DFT results

[optB88-vdW] rhombohedral Zn2Hf3Y2 (space group R3m), Al-for-Zn substitution (next to 4 Hf, 4 Y and 3 Zn), 1 in 8: density of electronic states g(E) within roughly 0.4 eV on either side of the Fermi level = 0.740 states/eV per atom